Calculated properties

Q: What does r2SCAN and r2SCAN+rVV10 give for BAsO3 [P21/c]?
A: The ε(0) is 5.9.

Task: estimate the r2SCAN+rVV10 result for Cd5TeS4 [R3m] (at 300 K).
Answer: phonon thermal conductivity (κ$_{ph}$) 3.6 W/(m·K), lattice thermal conductivity κ$_{pure}$ of isotopically pure material 3.7 W/(m·K), lattice thermal conductivity κ$_{L}$ for 100 nm grains 2.5 W/(m·K), phonon thermal diffusivity 2.5 mm²/s, constant-volume heat capacity 1.45 MJ/(m³ K) and anharmonic phonon line width in % of frequency (heat-capacity-weighted average) 1.6

Q: What does r2SCAN + SOC give for holes in MgCd2S3 [Cmc21]?
A: The Seebeck coefficient at 300 K and a carrier concentration of 1e+18 cm⁻³ is 614 uV/K, the Seebeck coefficient at 300 K and a carrier concentration of 1e+19 cm⁻³ is 418 uV/K, the Seebeck coefficient at 300 K and a carrier concentration of 1e+20 cm⁻³ is 231 uV/K and the Seebeck coefficient at 300 K and a carrier concentration of 1e+21 cm⁻³ is 87 uV/K.

Task: estimate the DFT (r2SCAN) result for GaMoSbO6 [P42nm].
Answer: shortest Ga–O distance 1.98 Å, shortest Sb–O distance 1.99 Å and shortest Mo–O distance 2.00 Å